Computed values

DFT-r2SCAN predicts that SrAl2Cm2O7 (space group I4/mmm, #139) has an enthalpy of formation of -3.43 eV per atom.

DFT-r2SCAN predicts that Pd5Cu2Bi (space group I4/mmm) has an enthalpy of formation of -0.19 eV per atom.

r²SCAN+U+rVV10 predicts that Mn2CsBr6 (space group C2/m, #12) has an enthalpy of formation of -1.25 eV per atom.

DFT-r2SCAN gives Rh3Ba (space group R-3m, #166) an enthalpy of formation of -0.07 eV per atom.

r²SCAN+U+rVV10 predicts that CsDyVBr6 (space group P312) has an enthalpy of formation of -1.80 eV per atom.

DFT-r2SCAN predicts that RuCaO4F (space group C2/m, #12) has an enthalpy of formation of -1.83 eV per atom.

DFT-r2SCAN predicts that AuCu6 (space group R-3m, #166) has an enthalpy of formation of 0.03 eV per atom.

DFT-r2SCAN predicts that BaGeTeO6 (space group P-31c, #163) has an enthalpy of formation of -1.96 eV per atom.

DFT-r2SCAN gives In8NiMg2 (space group P4/mmm, #123) an enthalpy of formation of -0.08 eV per atom.

DFT-r2SCAN predicts that Zn4Eu8Ba5O21 (space group I4/m, #87) has an enthalpy of formation of -2.76 eV per atom.

DFT-r2SCAN gives AuMg2Sc (space group Cmcm, #63) an enthalpy of formation of -0.46 eV per atom.

DFT-r2SCAN predicts that Al2Au3Cu2 (space group Immm, #71) has an enthalpy of formation of -0.19 eV per atom.

DFT-r2SCAN predicts that V2Mo2Al3 (space group R-3m) has an enthalpy of formation of -0.24 eV per atom.

DFT-r2SCAN predicts that FeMgGe2 (space group Cmcm, #63) has an enthalpy of formation of 0.00 eV per atom.

r²SCAN+rVV10 gives CdTlCsSe2 (space group C2/m, #12) an enthalpy of formation of -0.88 eV per atom.

DFT-r2SCAN predicts that AuY6Se5 (space group C2/m, #12) has an enthalpy of formation of -1.87 eV per atom.

DFT-r2SCAN predicts that Rb2NbO3F (space group I4mm) has an enthalpy of formation of -2.78 eV per atom.

r²SCAN+rVV10 gives CH8BLiN2O (space group C2/c, #15) an enthalpy of formation of -0.50 eV per atom.

DFT-r2SCAN gives Be3Fr2S4 (space group Ibam, #72) an enthalpy of formation of -1.23 eV per atom.

DFT-r2SCAN predicts that Au2PtPdBa6 (space group R3, #146) has an enthalpy of formation of -0.64 eV per atom.

DFT-r2SCAN predicts that RhRbAs2O7 (space group P-1, #2) has an enthalpy of formation of -1.38 eV per atom.

DFT-r2SCAN predicts that GaPdCuO4 (space group Imma, #74) has an enthalpy of formation of -1.11 eV per atom.

r²SCAN+rVV10 gives Nd3N2SeBr (space group Pnma) an enthalpy of formation of -1.85 eV per atom.

r²SCAN+U predicts that Np2TlBr8 (space group P-1, #2) has an enthalpy of formation of -1.60 eV per atom.